Simulation summary

PBEsol gives a Hf adatom on Pd(100) a distance to the nearest Pd atom (at the easiest hop's saddle) of 2.29 Å, a height above the clean surface's outermost atom (at the easiest hop's saddle) of 1.58 Å, a Bader charge (at the easiest hop's saddle) of 1.31 e and a magnitude of its Hirshfeld spin moment (at the easiest hop's saddle) of 0.00 μB.

DD-r²SCAN gives the Cu–Ga complex (CuZn–GaZn) in zinc oxide (energetically preferred configuration in each charge state) (remark: not checked against measurements) a relaxation volume (charge +1, Fermi level at the valence band top) of 0.7 Å³, a relaxation volume (charge +1, Fermi level at the conduction band bottom) of 3.2 Å³, a slope of the formation energy with tensile biaxial strain in the (001) plane (charge +1, Fermi level at the valence band top) of -45 meV/%, a slope of the formation energy with tensile strain under uniaxial stress along [100] (charge +1, Fermi level at the valence band top, minimum over orientations) of -20 meV/% and a slope of the formation energy with tensile strain under uniaxial stress along [100] (charge +1, Fermi level at the valence band top, maximum over orientations) of -7 meV/%.

HSE06 gives B on C's site next to Ge on Si's site in 4H-SiC (P63mc) (in its lowest form at each charge) (remark: not checked against measurements) a relaxation volume (charge 0) of 7.5 Å³, a slope of the formation energy with tensile biaxial strain in the (001) plane (charge 0) of -155 meV/%, a slope of the formation energy with tensile strain under uniaxial stress along [100] (charge 0, minimum over orientations) of -106 meV/% and a slope of the formation energy with tensile strain under uniaxial stress along [100] (charge 0, maximum over orientations) of -6 meV/%.

r²SCAN-D4/SMD//B3LYP-D4 predicts that the cleavage of the Ge–Ge bond in the Ge cluster model Ge(GeH₃)(OH)₂-GeH₃ by aqueous HF₂⁻ (1 explicit waters beyond the reactants, c(etchant) = 1 mol/L, associative) (remark: this method missed its lab check; with so few waters the separated reactants lie too high, so the etchant seems too reactive) has a Gibbs energy of the product complex relative to the separated reactants (25 °C) of -12.6 kJ/mol.